First-principles data

With r2SCAN molecular dynamics, we obtain for the recoil ejection of Zn from the surface of unterminated wurtzite-phase ZnO(101̄0) (one trajectory with 9.847 eV imparted along the outward normal to Zn lying 0.34 Å below the uppermost atom and held to the surface by 3 Zn-O bonds, 1.34 nm² surface cell at 0 K) a kinetic energy of the Zn along the normal (at 110.18 fs) of 0.76 eV and a kinetic energy of the Zn along the normal (at 146.18 fs) of 0.49 eV.